Computed values

r2SCAN on r2SCAN+rVV10 geometries predicts that a surface Hf atom (bonded to 6 O, and to N of the adsorbate; 1.4 Å below the adsorbate-free surface's top heavy atom) beside intact adsorbed Hf(NMe2)4 on amorphous HfO2 with 6.7 OH per nm² (coverage 0.84 per nm²) (remark: one small patch, and a learned potential made the glass; at best metastable, as a reacted form is lower; a bond of the surface opens) has a ground-state Bader charge of Hf of 2.65 e and a final-state Bader charge of Hf, including the core-hole charge of 2.77 e.